DFT results

r2SCAN on HSE06 geometries run on wurtzite gallium nitride [P63mc], V(Ga)-V(N) associate, charge +2, spin 1, about Cs symmetry, nucleus: Ga with 4 N at 1.92 to 1.95 Å, 1.92 Å from the atom with the most spin, mean of 2 alike finished: e²qQ/h for ⁶⁹Ga = -10.8 MHz, local spin population from Voronoi analysis = -0.006 electrons
r2SCAN on HSE06 geometries run on IGZO [P2/m], Al(Zn)-N(O) associate, Ga and Zn ordered in rows, charge +1, spin 1/2, on the O site with 2 Ga and 2 Zn at a mean 2.03 Å, about Cs symmetry, nucleus: Ga with 4 O at 1.87 to 2.17 Å and 1 N at 1.96 Å, 1.96 Å from the atom with the most spin, mean of 2 alike finished: e²qQ/h for ⁶⁹Ga = 12.5 MHz, local spin population from Voronoi analysis = -0.010 electrons
DD-PBE0 on HSE06 geometries run on beta-gallium(III) oxide [C2/m], Cr(Ga) defect, charge 0, spin 3/2, on the Ga site with 6 O at a mean 2.00 Å, about Cs symmetry, nucleus: Ga with 4 O at 1.83 to 1.87 Å, 3.35 Å from the atom with the most spin, mean of 2 alike finished: e²qQ/h for ⁶⁹Ga = 15.2 MHz, local spin population from Voronoi analysis = 0.003 electrons